1. CrAuF6 (R-3, No. 148), F_i^{×}, 32-atom cell: r2SCAN+rVV10 (remark: doubtful: the cell isn't fully relaxed) computed energy separation between the highest filled and lowest empty states 0.000 eV
2. Rb2TeSe2 (Cmc21), (110) surface, 19.0 Å film: hybrid DFT (HSE06) E_surf 0.15 J m-2
3. CsLi5Bi2 (P3m1, No. 156): DFT (LDA) ΔHf -0.54 eV atom⁻¹
4. Ni35Si (P-6m2, No. 187): DFT (LDA) electronic density of states near the Fermi level (within about 0.4 eV) 1.656 states/eV per atom, spin polarization near EF -55.88 %, largest atomic spin magnetic moment 0.636 μ_B
5. TiRuRhZn (F-43m), (110) surface, 8.5 Å film: PET-OMat-S (machine-learned potential) E_surf 1.92 J m-2
6. Zr6N6Te2S (P-31m, No. 162): HISS (remark: doubtful: the cell and its end members may not have kept one structure) energy of mixing ΔE_mix (reference states: Zr2N2Te and Zr2N2S, both in space group P-3m1) 39.42 meV/atom
7. Ca2Rh4NiB4 (Fmmm, No. 69), Zr_Ca, 1 in 8: DFT-PBEsol substitution energy 0.33 eV
8. InGaAs2 (Pmc21), (010) surface, 21.6 Å film: MACE-MPA-0 (machine-learned potential) E_surf 0.47 J m-2
9. Pd5Se (C2/m, No. 12), (100)-oriented surface, 11.5 Å film: hybrid DFT (HSE06) computed VBM–CBM gap 0.00 eV
10. Y5Ag (P4/mmm, No. 123), (110)-oriented surface, 10.0 Å film: r2SCAN+rVV10 (remark: doubtful: it includes the strain energy of another functional's geometry) E_surf 1.08 J m-2
11. ScTeSe4 (C2/m, No. 12), two-dimensional structure, 3 layers: rVV10 (remark: doubtful: the cells may differ in a second way, such as a distortion that only some of them made, so their differences needn't come from the stated change) electronic density of states near the Fermi level (within about 0.2 eV) 0.311 states/eV per atom
12. Bi5SbSe3Te6 (Cm, No. 8), two-dimensional structure, 2 layers: HSE06+D3(BJ) (remark: doubtful) electron affinity 4.77 eV
13. NiSi (Pmmn, No. 59), Al_Si, 25% Al: WC electronic density of states near the Fermi level (within about 0.4 eV) 0.221 states/eV per atom
14. MoPt3 (P4/mmm, No. 123), V_Pt^{×} (next to 12 Pt), 36-atom cell: DFT (LDA) electronic density of states near the Fermi level (within about 0.4 eV) 0.878 states/eV per atom
15. SrAl2S2Se2 (Cccm, No. 66): DFT-PBEsol S-wave velocity of the polycrystalline material 2.545 km/s, elastic Debye temperature θD 289.5 K
16. Mg5Zr4 (I4/mmm): DFT (r2SCAN) a-axis lattice constant 9.814 Å, lattice parameter c 4.255 Å, D_calc 3.942 g/cm^3, average nearest-neighbour interatomic distance 3.095 Å, average distance from Zr to its 12 nearest neighbors 3.167 Å